Calculated properties

1. cleavage of HI* to H* + I* on Rh(111) with a preadsorbed F adlayer of areal density 11.9 nm⁻², 1.01 nm² cell: rev-vdW-DF2 (remark: not checked against measurements; an adsorbed state may be short-lived) reaction energy (each species adsorbed separately) -0.57 eV
2. α-cristobalite SiO2(101) slab terminated by 4.9 single Si–OH groups per nm² of surface, etch step (*O)3Si(CH3) + HF(g) + H2O(g) → (*O)3SiF + CH4(g) + H2O(g) (HF replacing CH3, with H2O as the proton's relay), 1.63 nm² cell: HSE06-D3(BJ)//r2SCAN+rVV10 with a ωB97M-V cluster correction (remark: not checked against measurements; other bonds change too) reaction energy (from the separated reactants to the separated products) -1.34 eV, reaction energy (from the separated reactants to the adsorbed products, before desorption) -1.79 eV, desorption energy of both gaseous products 0.45 eV
3. CH3C(O)CHC(CH2)O* + O* -> CH2C(O)CHC(CH2)O* + OH* on Ir (100): r2SCAN+rVV10//rev-vdW-DF2 (remark: not checked against measurements) reaction energy (each species adsorbed separately) -0.64 eV
4. loss of one H atom from adsorbed CH3CH2OH to the Mo(110) surface, leaving CH3CH2O* and H*, at a N(CH3)2 precoverage of 4.5 per nm², 1.12 nm² cell: RPBE//rev-vdW-DF2 (remark: not checked against measurements; the layer rearranges into a higher form than its reference, and a lower one may exist) reaction energy (each species adsorbed separately) -0.82 eV
5. reaction Al(N(CH3)2)2(acac)* → Al(N(CH3)2)2* + acac* on Al/Cu-terminated θ-CuAl2(101), acac: acetylacetonate: optB88-vdW//rev-vdW-DF2 (remark: this method puts whole depositions too far uphill) reaction energy (each species adsorbed separately) 0.55 eV
6. Si3H8* dissociation into SiH3SiH2* + SiH3* on the silicon-terminated (210) surface of HfSi (b < c < a setting): RPBE//rev-vdW-DF2 (remark: not checked against measurements; an adsorbate has partly split) reaction energy (each species adsorbed separately) -0.60 eV
7. the reaction SiCl2SiCl3* → SiCl3* + SiCl2* on Si/Ti-terminated C54-TiSi2(131) (axes a < b < c): r2SCAN+rVV10//rev-vdW-DF2 (remark: not checked against measurements) reaction energy (each species adsorbed separately) -1.66 eV
8. step Al(N,N'-dimethylacetamidinate)(CH3)* → Al(CH3)* + N,N'-dimethylacetamidinate* on Al-terminated NiAl(100), Me-amd: N,N'-dimethylacetamidinate: rev-vdW-DF2 (remark: this method puts whole depositions too far uphill) reaction energy (each species adsorbed separately) -0.20 eV
9. reaction HCl* → Cl* + H* on Si-terminated MnP-type RhSi(011) (axes b < a < c) precovered with 8.8 Cl per nm², 1.58 nm² cell: RPBE//rev-vdW-DF2 (remark: not checked against measurements) reaction energy (each species adsorbed separately) -0.42 eV
10. reaction AlCl2* + CuI* → AlCl2I* + Cu* on Al/Cu-terminated η2-CuAl(001) (axes b < c < a): RPBE//rev-vdW-DF2 (remark: this method puts whole depositions too far uphill) reaction energy (each species adsorbed separately) 0.20 eV
11. clean rutile SnO2(110) surface, etch step SF4(g) → F (on 1 Sn) + SF3 (on 1 O) (SF4 breaking its S-F bond), 1.29 nm² cell: RPBE//r2SCAN+rVV10 (remark: not checked against measurements; sensitive to the slab's thickness) reaction energy (from the separated reactants to the product) -0.91 eV